Simulation summary

- SnCs2Cl3I [I4mm, No. 107]: r²SCAN (remark: without LO-TO splitting) maximum zone-center phonon frequency (no LO-TO splitting) 182 cm^-1
- NaGeO6I [P312, No. 149], -3% biaxial strain in the (0001) plane: LDA (remark: without LO-TO splitting) maximum zone-center phonon frequency (no LO-TO splitting) 699 cm^-1